Calculated properties

zinc-blende gallium phosphide in F-43m, Ga-site Sb, 1 × 10²⁰ neutral defects per cubic centimeter | r²SCAN + T-matrix and Boltzmann transport (remark: this method missed its lab check; its structure depends on the supercell's size) | lattice thermal conductivity at 300 K (free paths limited by boundaries to 20 nm): 5.63 W/(m K) | lattice thermal conductivity at 300 K (free paths limited by boundaries to 100 nm): 10.3 W/(m K) | lattice thermal conductivity at 300 K (free paths limited by boundaries to 1000 nm): 14.7 W/(m K)